Crystal  Space group  System  Functional  Calculated widest gap near the Fermi level [eV]  Calculated gap between filled and empty levels [eV]
Ca₃Sb₂S₄Te₂  C2/m  neutral Ca vacancy (V_Ca) (site 1 of 2), calculated in a cell of 33 atoms  vdW-DF-cx  1.122  0.000